First-principles data

[r2SCAN+rVV10] α-cristobalite SiO2(101) with 4.9 Q³ silanols/nm², surface O atom (bonded to Si, and to W of the adsorbate; 0.4 Å below the adsorbate-free surface's top heavy atom) beside the adsorbed product of the step O-WCl3(OH)* + H2O → O-WCl2(OH)2* + HCl (earlier: WCl5 binds at O-H and loses Cl as HCl, then H2O replaces the grafted group's Cl with OH, releasing HCl), θ = 0.61 nm⁻² (remark: the product may have lower forms): bond length O-Si = 1.63 Å, bond length O-W (to the adsorbate) = 1.87 Å
[HSE06 at r2SCAN's lattice] zinc-blende Si0.5Ge0.5, P(Ge)–O(i) center, ordered alloy host, Cs-symmetric defect with charge +1: bond length O-Si (at the defect, 64-site cell, one k-point) = 1.595 Å, mean distance from P to 4 Si neighbours (for the defect's P, 64-site cell, one k-point) = 2.336 Å